DFT results

[r2SCAN meta-GGA] monoclinic HfO2, yttrium–lithium defect pair (Y_{Hf}–Li_{i}) (remark: some electrons of Y_Hf–Li_i(-2) may be the host's own; some electrons of Li_i(-1) may be the host's own): Eb (energy cost of separating the pair) for (Y_{Hf}–Li_{i})[2-] formed from Y_{Hf}[-] + Li_{i}[-] = -0.07 eV